r2SCAN+rVV10 run on monoclinic Au2SbO3 (P21/c, monoclinic) finished: volume = 13.6 Å³ per atom
r2SCAN run on monoclinic NaAg5In2Ge2O10 (C2/m, monoclinic) finished: calculated least direct gap = 0.92 eV
HSE06+D3 run on tetragonal Tl10Se4S (P4/n, tetragonal) finished: calculated band gap = 0.36 eV
r2SCAN+U run on tetragonal SrYCuFeO5 (P4/nmm, tetragonal) finished: bulk modulus = 142 GPa
r2SCAN run on tetragonal ThTcSi (P4/nmm, tetragonal) finished: density = 9.45 g/cm³, energy above competing phases = -14 meV/atom, cohesive energy = 6.28 eV/atom, states at Fermi level = 0.93 per eV per atom
r2SCAN run on trigonal Mg3Be2SiON4 (P3m1, trigonal) finished: density = 3.54 g/cm³, energy above competing phases = 120 meV/atom, cohesive energy = 5.05 eV/atom
r2SCAN run on monoclinic InHf3N5 (C2/m, monoclinic) finished: formation energy = -1.46 eV per atom
HSE06+D3 run on orthorhombic Tl4In2TeSe4 (Cmc21, orthorhombic) finished: volume = 30.3 Å³ per atom
r2SCAN run on tetragonal AgInI4 (I-4, tetragonal) finished: magnetic moment = 0.00 μB per atom
r2SCAN run on orthorhombic lithium superoxide(010) surface (Pbca, orthorhombic) finished: surface energy = 0.22 J/m²
PBEsol+DMFT at 600 K with a fixed double counting run on tetragonal Cr4Pd (I4/m, tetragonal), double counting: fixed, bands: pbesol, kelvin: 600 finished: magnetic ions' share of the states at the poorer edge of the gap by DMFT, taken as 0 if there is no gap or a wide band sets it = 0.00 %
r2SCAN with independent particles and HSE06's gap, at long wavelengths run on rhombohedral Mg2AlNbO6 (R3, rhombohedral), gap: HSE06, wavelength: 589, thickness: 500 finished: long-wave refractive index by independent particles = 1.92, long-wave birefringence by independent particles = 0.084
constrained RPA (on r2SCAN's bands without spin) run on trigonal LaTiRuO6 (P312, trigonal), bands: r2scan finished: repulsion U in the frontier d bands by constrained RPA = 2.5 eV, Hund's coupling J in the frontier d bands by constrained RPA = 0.23 eV, ratio U/W of the frontier d bands by constrained RPA = 3.01, ratio of the cost of moving an electron between two ions to its orbitals' spread by hopping = 4.35
r2SCAN+U+rVV10 run on monoclinic MnInO(AsO4) (Cc, monoclinic) finished: volume = 13.0 Å³ per atom
r2SCAN run on orthorhombic Ba6AuScHf2Ti2O18 (Immm, orthorhombic) finished: shear modulus = 98 GPa, Young's modulus = 245 GPa
r2SCAN+rVV10 run on GeSb2S7 (P-1) finished: density = 3.50 g/cm³, energy above competing phases = 36 meV/atom, cohesive energy = 3.36 eV/atom
r2SCAN run on PbY2ZrO6 (R3) finished: shear modulus = 58 GPa, Young's modulus = 152 GPa
r2SCAN run on ScW2N5 (P-1) finished: volume = 13.5 Å³ per atom
r2SCAN run on YGe3N5 (Pna21) finished: formation energy = -0.51 eV per atom
r2SCAN+rVV10 run on LaBiSbO6 (P-1) finished: formation energy = -2.05 eV per atom
r2SCAN+U run on triclinic Cu2CoScO5 (P-1, triclinic) finished: density = 5.22 g/cm³, energy above competing phases = 139 meV/atom
r2SCAN run on tetragonal SiB2P2 (I41md, tetragonal) finished: density = 2.84 g/cm³, energy above competing phases = 90 meV/atom, cohesive energy = 5.06 eV/atom
r2SCAN run on Cu3SiO5 (I-42m) finished: density = 4.71 g/cm³, energy above competing phases = 40 meV/atom, cohesive energy = 4.88 eV/atom
r2SCAN+rVV10 run on monoclinic SrSbAs2 (C2/m, monoclinic) finished: volume = 27.3 Å³ per atom
r2SCAN+rVV10 run on Na3Cd4SbS8 (P-43m), (100) surface (remark: perhaps lowered by a distortion) finished: surface energy = 0.18 J/m²
the RPA on formation and cohesion (on r2SCAN's orbitals) run on LiMg2CoFeS5 (P1) finished: cohesive energy by the RPA = 3.72 eV per atom
PBEsol run on LuFeAl2 (Cmcm) finished: largest atomic moment = 0.72 μB, magnetisation = 0.12 T, size of the spin polarisation at Fermi level = 16 %, lead of parallel spins over the best other order = 5 meV per magnetic atom
HSE06 run on triclinic Li2Be4In5Al5Si8N24 (P1, triclinic) finished: calculated band gap = 4.41 eV
r2SCAN+U run on CaNiMoO4(O2) (P212121) finished: formation energy = -1.83 eV per atom
r2SCANh run on tetragonal niobium(IV) oxide (I41/amd, tetragonal) finished: magnetic moment = 0.00 μB per atom
r2SCAN run on orthorhombic bismuth sesquioxide (Fdd2, orthorhombic) finished: density = 8.77 g/cm³, energy above competing phases = 86 meV/atom, cohesive energy = 3.81 eV/atom; vs experiment: Bi2O3 (P21/c): cohesive energy 3.61 eV per atom (heats of formation); Bi2O3 (α (bismite), P21/c): density 9.371 g/cm³ (298 K, X-ray density)
r2SCAN run on tetragonal Mn4Zn (I4/m, tetragonal) finished: density = 6.53 g/cm³, cohesive energy = 2.93 eV/atom, states at Fermi level = 0.475 per eV per atom